* Pd$_2$ZrTe$_4$ (palladium zirconium telluride) in Cmcm: r2SCAN meta-GGA Bader volume averaged over Pd sites 18.9 Å³, Bader volume averaged over Zr sites 15.8 Å³, Bader volume averaged over Te sites 29.9 Å³
* Pd3Al2 in P63/mmc: r2SCAN meta-GGA Bader volume averaged over Pd sites 21.1 Å³, Bader volume averaged over Al sites 8.9 Å³
* FeIr$_5$ intermetallic in P4/mmm: r2SCAN meta-GGA Bader volume averaged over Fe sites 9.5 Å³, Bader volume averaged over Ir sites 14.7 Å³
* Ca$_2$CoNbO$_6$ (calcium cobalt niobium oxide) in P2$_1$/c: r2SCAN+U Bader volume averaged over Ca sites 11.2 Å³, Bader volume averaged over Co sites 7.1 Å³, Bader volume averaged over Nb sites 8.7 Å³, Bader volume averaged over O sites 12.0 Å³